First-principles data

* Sr2LuInTe4 (P2/m): DFT-r2SCAN mean distance from the Lu site to its 6 nearest neighbours 3.109 Å
* LuHfTi$_{2}$N$_{4}$ (#10): DFT-r2SCAN mean distance from the Lu site to its 6 nearest neighbours 2.285 Å